Zn-substituted cubic BN (F-43m) ([Zn] = 1.3×10²¹ cm⁻³, 1.56% of B sites), periodically repeated neutral dopants, lattice constants fixed at the undoped r2SCAN values, no SOC by TASK on r2SCAN geometries (remark: not checked against measurements; its carriers are neither clearly free nor bound) => doping-induced conduction band edge shift (aligned at the host cores) 0.063 eV, spectral weight retained by the conduction band edge 98 %, Zn-projected weight of the conduction-band edge 2.3 %, minority-spin CBM minus majority-spin CBM 0.003 eV
SiGe (F-43m) with Cd on 1.56% of the Si sites (3.7×10²⁰ cm⁻³), ordered alloy, periodic array of neutral dopants, at the undoped r2SCAN lattice, no spin-orbit coupling by LAK on r2SCAN geometries (remark: not checked against measurements; its carriers are neither clearly free nor bound) => doping-induced conduction band edge shift (aligned at the host cores) 0.033 eV, spectral weight retained by the conduction band edge 98 %, Cd-projected weight of the conduction-band edge 0.4 %, minority-spin CBM minus majority-spin CBM 0.007 eV